DFT results

| crystal | symmetry | system | theory | result |
|---|---|---|---|---|
| rhombohedral Hf₅Ga₂N₃ | R3̄m | - | DFT (r2SCAN) | highest mode slope 4.0 cm-1/GPa; highest mode Gruneisen parameter 1.36; least Gruneisen parameter of modes from 50 cm-1 1.36; bulk modulus 186 GPa |
| rhombohedral LuSF | R3̄m | holes | HSE06 + spin-orbit coupling | Seebeck coefficient at 600 K (doping 1e+18 per cm³) 588 μV/K; Seebeck coefficient at 600 K (doping 1e+19 per cm³) 392 μV/K; Seebeck coefficient at 600 K (doping 1e+20 per cm³) 216 μV/K; Seebeck coefficient at 600 K (doping 1e+21 per cm³) 82 μV/K |
| hexagonal MoWTe₂S₂ | P6̄m2 | - | r2SCAN+rVV10 | rms displacement at 298 K (S, c) 0.073 Å; rms displacement at 298 K (S, perpendicular to c) 0.077 Å |
| triclinic CrIn₂F₆ | P1̄ | - | r2SCAN+U | isochoric specific heat at 298 K 0.498 J/(g K) |